Crystal & Symmetry & System & Functional & Computed bandgap energy [eV] \\
\hline
IrPtP4 & P21/c & - & evGW0 & 1.0 \\
BeCo₂O₄ & P6₃mc & - & DD-r2SCANH & 3.7 \\
CsNi₂CoO₆ & P3̄1m & - & r2SCAN+U+rVV10 & 1.9 \\
Mg₄BeSi₁₀O₂₅ & Cmme & - & DD-r2SCANH & 9.7 \\
(NO)(PF₆) & P1̄ & - & HSE06 hybrid DFT & 4.8 \\
Bi₂GaO₅ & C2/c & - & r2SCAN meta-GGA & 0.0 \\
Li6CaBiSb2 & Immm & no spin & r2SCAN meta-GGA & 0.0 \\
BaCuAsSe₃ & P3̄ & - & HSE06 hybrid DFT & 2.2 \\